Calculations on a CuInP2S6-type monolayer of CuYP2Se6 (in a form with no polar shift, on its own relaxed lattice) with r2SCAN meta-GGA (remark: not checked against measurements) yield an E − E_polar of 101.08 meV per 10-atom cell.